Computed values

We ran HISS on Zr3Sb (Pm-3m) (on the lattice of Ti3Sb) and found that its DOS near EF (about ±0.2 eV) is 1.112 states/eV per atom and its avg. Fermi velocity vF is 3.495 10⁵ m/s.